1. monoclinic scandium aluminum gallium nitride (Sc2AlGaN4) (space group Cm): PET-MAD-S 1.6 (machine-learned potential) shear modulus (Hill average) 143.0 GPa, Young's modulus (Hill average) 349.6 GPa, highest zone-centre vibration of the computed cell 705.8 cm⁻¹, energy of mixing from ScAlN2 and ScGaN2 in the C2/m structure 1.978 meV/atom, Poisson's ratio (Hill average) 0.222, longitudinal speed of sound in a polycrystal 8.978 km/s
2. Al5PAs4 (space group R3m): PET-MAD-S 1.6 (machine-learned potential) shear modulus (Hill average) 40.84 GPa, Young's modulus (Hill average) 102.6 GPa, elastic constant C11 132.7 GPa, elastic constant C12 42.65 GPa, elastic constant C13 34.19 GPa, elastic constant C33 142.2 GPa